Computed values

Y3PdNiCuAl3 (space group P-6); DFT-PBEsol; near-Fermi-level density of states (DOS, window half-width ≈ 0.2 eV): 0.771 states/eV per atom
Pt4TaSr2Si3 (space group P-4m2, #115); r²SCAN+SOC; near-Fermi-level density of states (DOS, window half-width ≈ 0.2 eV): 0.535 states/eV per atom
YPdGa (space group P-62m), -2.4% biaxial strain in the (0001) plane; DFT (r2SCAN) (remark: doubtful); near-Fermi-level density of states (DOS, window half-width ≈ 0.2 eV): 0.657 states/eV per atom; strain energy per atom: 10.43 meV atom⁻¹
Ni4Cu3In3 (space group P2/m); rVV10; near-Fermi-level density of states (DOS, window half-width ≈ 0.2 eV): 0.563 states/eV per atom